- BiIn4 (C2/m): r2SCAN-L DOS within ~0.2 eV of E_F 0.462 states/eV per atom
- Ge2Si2TaW (P4/mmm): DFT-PBEsol DOS within ~0.2 eV of E_F 0.246 states/eV per atom, Hill-averaged shear modulus G_H 156.3 GPa, Young's modulus (Voigt–Reuss–Hill average) 370.0 GPa, elastic modulus C11 326.6 GPa, elastic modulus C12 141.6 GPa, elastic modulus C13 98.45 GPa
- (110)-oriented HfMnRhTi surface (P4mm), film 8.7 angstroms in thickness: DFT-r2SCAN (remark: doubtful) DOS within ~0.2 eV of E_F 0.625 states/eV per atom, spin polarization near the Fermi level -26.89 %, maximum local spin moment 3.472 μB
- Mg3TiNi4 (P4/mmm), (110) surface, 4.2 Å film: HISS DOS within ~0.2 eV of E_F 0.460 states/eV per atom
- MgCu2Zn4 (R-3m): WC DOS within ~0.2 eV of E_F 0.186 states/eV per atom
- IrNi2 (I4/mmm), (001) surface, 20.6 Å film: DFT-HSE06 DOS within ~0.2 eV of E_F 0.983 states/eV per atom
- La2Sb2Y (P4/mbm): HSE12+SOC DOS within ~0.2 eV of E_F 0.752 states/eV per atom
- dinickel boride (Fm-3m): DFT-r2SCAN DOS within ~0.2 eV of E_F 0.392 states/eV per atom, average Fermi velocity 5.383 10⁵ m/s
- (100)-oriented CuHfPd2 surface (Pmmn), film 4.5 angstroms in thickness: DFT-PBEsol DOS within ~0.2 eV of E_F 0.462 states/eV per atom
- (110)-oriented CrPd8 surface (I4/mmm), film 11.6 angstroms in thickness: SOGGA (remark: not the ground state) DOS within ~0.2 eV of E_F 1.665 states/eV per atom, spin polarization near the Fermi level 37.45 %, maximum local spin moment 2.656 μB
- (110)-oriented AlCoCuIr surface (F-43m), film 6.2 angstroms in thickness: vdW-DF DOS within ~0.2 eV of E_F 1.081 states/eV per atom, spin polarization near the Fermi level -62.19 %, maximum local spin moment 1.458 μB
- InGeTe3 (P21/m), (010) surface, 8.5 Å film: DFT-r2SCAN DOS within ~0.2 eV of E_F 0.350 states/eV per atom
- (110)-oriented MoPdTi2 surface (Fm-3m), film 11.0 angstroms in thickness: r2SCAN+SOC DOS within ~0.2 eV of E_F 0.714 states/eV per atom
- CuHfP2 (P4/nmm): WC DOS within ~0.2 eV of E_F 0.304 states/eV per atom, Hill-averaged shear modulus G_H 70.91 GPa, Young's modulus (Voigt–Reuss–Hill average) 184.2 GPa, elastic modulus C11 244.0 GPa, elastic modulus C12 112.0 GPa, elastic modulus C13 109.6 GPa
- (0001)-oriented AlFe2 surface (P-3m1), film 7.6 angstroms in thickness: DFT-PBEsol DOS within ~0.2 eV of E_F 0.818 states/eV per atom, spin polarization near the Fermi level -31.72 %, maximum local spin moment 2.338 μB, magneto-crystalline anisotropy energy per atom (positive values indicate an easy axis) -0.041 meV per atom, magnetocrystalline anisotropy energy per unit film area (positive for an easy axis) -0.423 mJ/m², orbital moment of the most magnetic element 0.055 μB
- (110)-oriented AgAlLaY surface (P4mm), film 10.1 angstroms in thickness: DFT-r2SCAN DOS within ~0.2 eV of E_F 0.827 states/eV per atom
- (10-10)-oriented GaPdSc surface (P-62m), film 6.3 angstroms in thickness: DFT-r2SCAN DOS within ~0.2 eV of E_F 0.822 states/eV per atom
- (110)-oriented AuGa3Rh surface (C2/m), film 4.4 angstroms in thickness: DFT-HSE06 DOS within ~0.2 eV of E_F 0.290 states/eV per atom
- CuFeSb, thin (100)-oriented layer, roughly 8 Å in thickness, outermost Cu sites occupied by Ag: DFT-PBEsol DOS within ~0.2 eV of E_F 0.702 states/eV per atom, spin polarization near the Fermi level -25.28 %, maximum local spin moment 2.331 μB
- ScPdAu4 (C2/m), (010) surface, 8.6 Å film: DFT-HSE06 DOS within ~0.2 eV of E_F 0.417 states/eV per atom
- (100)-oriented Cu2GaLaSn surface (P4/nmm), film 4.4 angstroms in thickness: DFT-r2SCAN DOS within ~0.2 eV of E_F 0.811 states/eV per atom
- Sr2PtZn (Amm2), (010) surface, 6.7 Å film: DFT-r2SCAN (remark: doubtful) DOS within ~0.2 eV of E_F 0.488 states/eV per atom
- Mo6Ag (Fmmm), (100) surface, 7.8 Å film: HSE12s DOS within ~0.2 eV of E_F 0.742 states/eV per atom
- (110)-oriented Nb5Se4 surface (I4/m), film 20.9 angstroms in thickness: r2SCAN+SOC DOS within ~0.2 eV of E_F 0.463 states/eV per atom